DFT results

| formula | space group | case | method | remark | result |
|---|---|---|---|---|---|
| Zn3PtZr | No. 11 | - | DFT-r2SCAN | - | V_zz at the Pt nucleus -5.10 ×10²¹ V/m²; η of the EFG at Pt 0.68 |
| Ti2CeLaO6 | No. 31 | - | r²SCAN+U shifted to the HSE06 gap | - | optical absorption coefficient for vertical transitions at a wavelength of 589 nm 0.35 per μm |
| CuPt3Sc3Ge2 | No. 189 | - | DFT-r2SCAN | - | V_zz at the Pt nucleus -9.66 ×10²¹ V/m²; η of the EFG at Pt 0.96 |
| NbSr5N4F2 | No. 38 | - | r²SCAN shifted to the HSE06 gap | - | refractive index at 589 nm for light polarized along a 1.58; real part of the refractive index for E ∥ b at 589 nm 2.08; refractive index along the c axis at 589 nm 2.24 |
| NiScS2 | P3m1 | - | DFT-HSE06 | - | calculated band gap E_g 0.73 eV |
| Mn3Sc2Si | No. 194 | - | DFT-r2SCAN | - | Weiss constant θ -1040 K |
| HfSnB2O6 | No. 148 | - | DFT-r2SCAN | - | electron effective mass including polaronic renormalisation 3.8 m_e |
| Ba2As6O11 | P1 | - | DFT-r2SCAN | - | Ba rms displacement from equilibrium along a, ⟨u_a²⟩^(1/2), at 298 K 0.110 angstrom; b-axis RMS displacement of Ba at 298 K 0.101 angstrom; rms vibrational amplitude of barium in the c direction at 298 K 0.131 angstrom; As rms displacement from equilibrium along a, ⟨u_a²⟩^(1/2), at 298 K 0.104 angstrom; b-axis RMS displacement of As at 298 K 0.113 angstrom; rms vibrational amplitude of arsenic in the c direction at 298 K 0.117 angstrom |
| low-cristobalite AlPO4 | C2221 | - | DFT-r2SCAN | - | NLO coefficient d_powder 0.09 pm/V; largest nonlinear optical coefficient d with fundamental and second harmonic polarised in the same direction 0.12 pm/V; Miller's delta 0.058 pm/V |
| BiAu2Sr5 | No. 140 | - | DFT-r2SCAN | - | V_zz at the Au nucleus -11.1 ×10²¹ V/m²; η of the EFG at Au 0.19; absolute value of eQV_zz/h at the gold nucleus 146 MHz; highest NQR transition frequency for Au 73.6 MHz |
| xenotime-type ScAsO4 | - | O_i defect, in the growth that favours it most | r²SCAN with HSE06 band edges | further charges may be stable | formation energy E_f of the defect with charge +2 for a Fermi level at the top of the valence band 0.61 eV; formation energy E_f of the defect with charge +1 for a Fermi level at the top of the valence band 2.06 eV |
| Sc2ZrFe | Cmcm | - | r²SCAN with spin–orbit coupling | - | Sc orbital magnetic moment (spin quantization axis along b) 0.002 μ_B; Zr orbital magnetic moment (spin quantization axis along b) -0.010 μ_B; Fe orbital magnetic moment (spin quantization axis along b) 0.039 μ_B; m_orb(Sc) for M ∥ a 0.002 μ_B; m_orb(Zr) for M ∥ a -0.010 μ_B; m_orb(Fe) for M ∥ a 0.040 μ_B |
| Ba3Au2Ge2 | Immm | 197Au Mössbauer spectrum | DFT-r2SCAN | - | Au Mössbauer ΔE_Q 3.45 mm/s; V_zz at the Au nucleus 31.4 ×10²¹ V/m²; η of the EFG at Au 0.46 |
| ordered PbZr0.5Ti0.5O3 | No. 160 | Ni_Ti defect | r²SCAN with HSE06 band edges | this method failed its lab check on such levels | transition level ε(4-/2-) measured down from the CBM 0.33 eV |
| IrBa6Te2I3 | No. 12 | - | r²SCAN+rVV10 | - | mean atomic volume 42.1 A^3/atom |
| Cr3N2 | No. 167 | - | r²SCAN with spin–orbit coupling | - | μ_orb of Cr (spins ∥ [110]) -0.016 μ_B; orbital moment of Cr with magnetisation in the [−1 1 0.13] direction -0.015 μ_B |